Simulation summary

## CoCu3 (Cmmm), constrained to the CoPt3 lattice
DFT-HSE06 results
density of states N(E) averaged over approximately EF ± 0.2 eV: 0.284 states/eV per atom
spin polarization ratio near the Fermi energy: -14.14 %
max. atomic spin moment ms: 2.411 μ_B

## MnPt4Pd3 (I4/mmm)
r2SCAN+SOC results
density of states N(E) averaged over approximately EF ± 0.2 eV: 1.010 states/eV per atom
max. atomic spin moment ms: 3.994 μ_B
magnitude of the largest atomic orbital magnetic moment: 0.018 μ_B